DFT results

Crystal; Symmetry; Functional; Mean clamped-ion dielectric constant; Direction-averaged n(0)
ordered LiBa0.5Sr0.5Sb; P-4m2, #115; DFT-r2SCAN; 6.341; 2.518